First-principles data

- hydroxylated (0001) slab of wurtzite ZnO (bridging OH: 5.6 nm⁻²), C atom (bonded to 2 H, C and Zn) of intact adsorbed ZnEt2, adsorption density 0.92 nm⁻²: r²SCAN ΔSCF on r²SCAN+rVV10 geometries (remark: its lab check passed, but had no case like this; the slab has an unscreened polarization field; the slab's own field lowers the top's lines by roughly 0.2 eV against the substrate's; at best metastable, as a reacted form is lower; a bond of the surface opens) C 1s BE (vs. E_vac of the adsorbate-free surface, one-point calibration to experiment) 287.21 eV
- F-terminated m-HfO2(-111) (18.3 F nm⁻²), C atom (bonded to 3 H and C) of intact adsorbed AlMe2(OiPr), adsorption density 0.76 nm⁻²: HSE06 ΔSCF on r²SCAN+rVV10 geometries (remark: its lab check passed, but had no case like this; the surface is metastable, as it has a lower form; a bond of the surface opens) C 1s BE (vs. E_vac of the adsorbate-free surface, one-point calibration to experiment) 292.00 eV
- clean Co(0001), C atom (bonded to H and 2 N; C-N 1.32 to 1.34 Å) of intact adsorbed 1,2,4-triazole, adsorption density 1.19 nm⁻²: PBEsol ΔSCF on r²SCAN+rVV10 geometries (remark: its lab check passed, but had no case like this; a charge-transfer final state, so the main line may lie higher) C 1s core-level binding energy relative to E_F (calibrated against one experimental peak) 286.28 eV
- clean Cu(111), C atom (bonded to H, O and 2 C; C-O 1.44 Å, C-C 1.51 Å; one of 3 alike) of intact adsorbed Ti(OiPr)4, adsorption density 0.67 nm⁻²: PBEsol ΔSCF on r²SCAN+rVV10 geometries (remark: its lab check passed, but had no case like this) C 1s core-level binding energy relative to E_F (calibrated against one experimental peak) 286.36 eV
- (001)-oriented anatase TiO2 after surface hydroxylation (4.7 × 10¹⁴ terminal OH groups/cm²), C atom (bonded to 3 H and Ga; one of 3 alike) of intact adsorbed GaMe3, adsorption density 0.78 nm⁻²: HSE06 ΔSCF on r²SCAN+rVV10 geometries (remark: its lab check passed, but had no case like this; the real surface's full reconstruction is left out) C 1s BE (vs. E_vac of the adsorbate-free surface, one-point calibration to experiment) 288.54 eV
- clean Pt(111), C atom (in C2H5; bonded to 2 H and C, and to Pt of the surface) of the adsorbed product of the step ZnEt2 → ZnEt* + Et*, adsorption density 0.94 nm⁻²: r²SCAN ΔSCF on r²SCAN+rVV10 geometries (remark: its lab check passed, but had no case like this; the program warned about the relaxation's electronic state; the product may have lower forms) C 1s core-level binding energy relative to E_F (calibrated against one experimental peak) 283.13 eV
- O-covered Ir(111) (0.25 ML, fcc sites, 2×2), C atom (bonded to 3 H and B; one of 3 alike) of intact adsorbed BMe3, adsorption density 0.98 nm⁻²: PBEsol ΔSCF on r²SCAN+rVV10 geometries (remark: its lab check passed, but had no case like this) C 1s core-level binding energy relative to E_F (calibrated against one experimental peak) 281.95 eV
- clean Ta(110), C atom (bonded to 3 H and N; one of 2 alike) of intact adsorbed SiMe3(NMe2), adsorption density 0.81 nm⁻²: PBEsol ΔSCF on r²SCAN+rVV10 geometries (remark: its lab check passed, but had no case like this) C 1s core-level binding energy relative to E_F (calibrated against one experimental peak) 285.76 eV
- bare W(110), C atom (in C5H4; bonded to H and 2 C, and to W of the surface; one of 2 alike) of the adsorbed product of the step C5H5* → C5H4* + H* (earlier: Cp is adsorbed alone), coverage 0.88 per nm²: RPBE ΔSCF on r²SCAN+rVV10 geometries (remark: its lab check passed, but had no case like this; the product may have lower forms) C 1s core-level binding energy relative to E_F (calibrated against one experimental peak) 284.72 eV
- ruthenium (0001) bearing a complete H adlayer in the fcc positions, C atom (in C8H22N2Si; bonded to 3 H and C; C-C 1.53 Å) of reacted SiH2(NHtBu)2 (turned into C8H23N2Si (with H from the slab, on Ru)), adsorption density 0.63 nm⁻²: PBEsol ΔSCF on r²SCAN+rVV10 geometries (remark: its lab check passed, but had no case like this; other products may be lower; the hole is probably overscreened in this small cell) C 1s core-level binding energy relative to E_F (calibrated against one experimental peak) 284.68 eV
- clean Rh(111), C atom (in C4CrO4; bonded to O and Cr) of reacted Cr(CO)6 (split into C4CrO4 (on Rh) and 2 × CO (on Rh)), adsorption density 1.01 nm⁻²: PBEsol ΔSCF on r²SCAN+rVV10 geometries (remark: its lab check passed, but had no case like this; other products may be lower) C 1s core-level binding energy relative to E_F (calibrated against one experimental peak) 285.35 eV
- dried amorphous SiO2, with strained, exposed Si and 1.4 free OH per nm², C atom (bonded to 3 H and C; one of 4 alike) of intact adsorbed Zr(NEtMe)4, coverage 0.69 per nm²: HSE06 ΔSCF on r²SCAN+rVV10 geometries (remark: its lab check passed, but had no case like this; one small patch, and a learned potential made the glass; the surface is metastable, as it has a lower form; at best metastable, as a reacted form is lower) C 1s BE (vs. E_vac of the adsorbate-free surface, one-point calibration to experiment) 290.18 eV
- clean (001) face of TiSi2 in the C54 structure, C atom (bonded to 4 C) of intact adsorbed dicobalt hexacarbonyl tert-butylacetylene, adsorption density 0.64 nm⁻²: r²SCAN ΔSCF on r²SCAN+rVV10 geometries (remark: its lab check passed, but had no case like this; the thin slab distorts; the surface is metastable, as it has a lower form; partly dissociated, with a bond stretched by over 18%; a charge-transfer final state, so the main line may lie higher) C 1s core-level binding energy relative to E_F (calibrated against one experimental peak) 285.19 eV
- bare Mo(110), C atom (bonded to O and 3 C; C-O 1.42 Å, C-C 1.53 Å) of intact adsorbed Hf(OtBu)4, coverage 0.65 per nm²: r²SCAN ΔSCF on r²SCAN+rVV10 geometries (remark: its lab check passed, but had no case like this; the hole is probably overscreened in this small cell; a charge-transfer final state, so the main line may lie higher) C 1s core-level binding energy relative to E_F (calibrated against one experimental peak) 286.92 eV
- pristine Cu2O(111), C atom (bonded to H, 2 C and Ru, and to Cu of the surface; one of 2 alike) of intact adsorbed Ru(EtCp)2, adsorption density 0.81 nm⁻²: r²SCAN ΔSCF on r²SCAN+rVV10 geometries (remark: its lab check passed, but had no case like this; another termination may be more stable; the surface is metastable, as it has a lower form) C 1s BE (vs. E_vac of the adsorbate-free surface, one-point calibration to experiment) 290.16 eV
- clean (0001) surface of β-Si3N4, C atom (bonded to 3 H and C; 3.5 Å above the adsorbate-free surface's top heavy atom; one of 3 alike) of intact adsorbed SiH2(NEt2)2, adsorption density 0.67 nm⁻²: PBEsol ΔSCF on r²SCAN+rVV10 geometries (remark: its lab check passed, but had no case like this; the surface is metastable, as it has a lower form; partly dissociated, with a bond stretched by over 18%; at best metastable, as a reacted form is lower) C 1s BE (vs. E_vac of the adsorbate-free surface, one-point calibration to experiment) 290.81 eV
- bare (110)-oriented surface of rutile-structured SnO2, C atom (in C5H7O2; bonded to H and 2 C) of reacted acetylacetone (enol) (split into C5H7O2 (on Sn) and H (on O)), adsorption density 0.78 nm⁻²: HSE06 ΔSCF on r²SCAN+rVV10 geometries (remark: its lab check passed, but had no case like this; other products may be lower) C 1s BE (vs. E_vac of the adsorbate-free surface, one-point calibration to experiment) 290.27 eV
- bare MgO(100), C atom (bonded to 3 H and N; one of 2 alike) of intact adsorbed SiH3(NMe2), coverage 0.71 per nm²: r²SCAN ΔSCF on r²SCAN+rVV10 geometries (remark: its lab check passed, but had no case like this) C 1s BE (vs. E_vac of the adsorbate-free surface, one-point calibration to experiment) 290.01 eV
- hydroxylated β-Ga2O3(010) (5.8 terminal OH/nm², 5.8 bridging OH/nm²), C atom (in C5H7O2; bonded to 3 H and C; 1.5 Å above the adsorbate-free surface's top heavy atom) of reacted acetylacetone (enol) (split into C5H7O2 (on Ga) and H (on O)), adsorption density 0.73 nm⁻²: HSE06 ΔSCF on r²SCAN+rVV10 geometries (remark: its lab check passed, but had no case like this; other products may be lower) C 1s BE (vs. E_vac of the adsorbate-free surface, one-point calibration to experiment) 289.99 eV
- clean α-Al2O3(1-102) surface, C atom (bonded to 3 H and Si; one of 3 alike) of intact adsorbed SiMe3Cl, adsorption density 0.82 nm⁻²: PBEsol ΔSCF on r²SCAN+rVV10 geometries (remark: its lab check passed, but had no case like this; at best metastable, as a reacted form is lower) C 1s BE (vs. E_vac of the adsorbate-free surface, one-point calibration to experiment) 289.78 eV
- hydroxylated m-ZrO2(001) at a bridging OH coverage of 7.5 nm⁻², C atom (in C6H17HfN2O; bonded to 3 H and C; one of 2 alike) of the adsorbed product of the step O-Hf(NEtMe)3* + H2O → O-Hf(NEtMe)2(OH)* + HNEtMe (earlier: Hf(NEtMe)4 binds at O-H and loses NEtMe as HNEtMe), adsorption density 0.93 nm⁻²: r²SCAN ΔSCF on r²SCAN+rVV10 geometries (remark: its lab check passed, but had no case like this; the product may have lower forms) C 1s BE (vs. E_vac of the adsorbate-free surface, one-point calibration to experiment) 289.46 eV
- clean (111) facet of bixbyite-structured In2O3, C atom (bonded to 3 H and C; one of 2 alike) of intact adsorbed acetylacetone (enol), adsorption density 0.56 nm⁻²: HSE06 ΔSCF on r²SCAN+rVV10 geometries (remark: at best metastable, as a reacted form is lower) C 1s BE (vs. E_vac of the adsorbate-free surface, one-point calibration to experiment) 289.68 eV
- pristine RuAl(110), C atom (bonded to H and 2 C, and to Ru and Al of the surface) of intact adsorbed CoCp2, adsorption density 1.00 nm⁻²: PBEsol ΔSCF on r²SCAN+rVV10 geometries (remark: its lab check passed, but had no case like this; partly dissociated, with a bond stretched by over 18%; may be in another magnetic state; at best metastable, as a reacted form is lower) C 1s core-level binding energy relative to E_F (calibrated against one experimental peak) 284.23 eV
- bare Si(111), with adatoms and rest atoms (2×2), C atom (bonded to 3 H and Si; C-Si 1.85 Å; one of 2 alike) of intact adsorbed SiMe3(NMe2), adsorption density 0.65 nm⁻²: HSE06 ΔSCF on r²SCAN+rVV10 geometries (remark: its lab check passed, but had no case like this; the real surface's full reconstruction is left out) C 1s BE (vs. E_vac of the adsorbate-free surface, one-point calibration to experiment) 289.79 eV
- clean 4H-SiC(11-20) surface, surface C atom (bonded to 3 Si, and to In of the adsorbate; level with the adsorbate-free surface's top heavy atom) beside reacted InMe3 (split into CH3In (on C and Si), CH3 (on Si) and CH3 (on C)), adsorption density 0.93 nm⁻²: PBEsol ΔSCF on r²SCAN+rVV10 geometries (remark: its lab check passed, but had no case like this; other products may be lower) C 1s BE (vs. E_vac of the adsorbate-free surface, one-point calibration to experiment) 288.29 eV, E_B(C 1s) − E_B(substrate C 1s) 0.19 eV
- Ge(100)-(2×1) with two H atoms per dimer, one at each end, C atom (in C2H5Zn; bonded to 3 H and C) of the adsorbed product of the step Ge-H* + ZnEt2 → Ge-ZnEt* + C2H6, adsorption density 0.78 nm⁻²: r²SCAN ΔSCF on r²SCAN+rVV10 geometries (remark: its lab check passed, but had no case like this; the product may have lower forms) C 1s BE (vs. E_vac of the adsorbate-free surface, one-point calibration to experiment) 289.24 eV
- bare diamond(100), with symmetric dimers (2×1), surface C atom (bonded to 3 C, and to Si of the adsorbate; 0.1 Å above the adsorbate-free surface's top heavy atom) beside reacted SiH4 (split into SiH3 (on C) and H (on C)), coverage 0.99 per nm²: HSE06 ΔSCF on r²SCAN+rVV10 geometries (remark: its lab check passed, but had no case like this; other products may be lower) C 1s BE (vs. E_vac of the adsorbate-free surface, one-point calibration to experiment) 290.22 eV, E_B(C 1s) − E_B(substrate C 1s) -0.78 eV
- AlN(0001), with three F for every four top Al atoms, C atom (bonded to 3 H and O) of intact adsorbed MeOH, coverage 1.00 per nm²: PBEsol ΔSCF on r²SCAN+rVV10 geometries (remark: its lab check passed, but had no case like this; the slab has an unscreened polarization field; the slab's own field lowers the top's lines by roughly 0.55 eV against the substrate's; a bond of the surface opens) C 1s BE (vs. E_vac of the adsorbate-free surface, one-point calibration to experiment) 292.60 eV
- amorphous Ta2O5 surface with OH at an areal density of 4.7 nm⁻², C atom (in C8H26HfN4; bonded to 3 H and N; C-N 1.45 Å; one of 7 alike) of reacted Hf(NMe2)4 (turned into C8H26HfN4 (with H2 from the slab, on O)), adsorption density 0.79 nm⁻²: r²SCAN ΔSCF on r²SCAN+rVV10 geometries (remark: its lab check passed, but had no case like this; one small patch, and a learned potential made the glass; the surface is metastable, as it has a lower form; other products may be lower) C 1s BE (vs. E_vac of the adsorbate-free surface, one-point calibration to experiment) 290.83 eV
- pristine TiN(100), C atom (in CH3; bonded to 3 H, and to Ti of the surface) of the adsorbed product of the step InMe3 → InMe2* + Me*, adsorption density 0.86 nm⁻²: PBEsol ΔSCF on r²SCAN+rVV10 geometries (remark: its lab check passed, but had no case like this; the product may have lower forms) C 1s core-level binding energy relative to E_F (calibrated against one experimental peak) 282.93 eV
- clean Al(111), C atom (in C4H10AlO; bonded to 3 H and Al) of the adsorbed product of the step AlMe2(OiPr) → AlMe(OiPr)* + Me*, adsorption density 0.91 nm⁻²: RPBE ΔSCF on r²SCAN+rVV10 geometries (remark: its lab check passed, but had no case like this; the product may have lower forms; the hole is probably overscreened in this small cell) C 1s core-level binding energy relative to E_F (calibrated against one experimental peak) 284.02 eV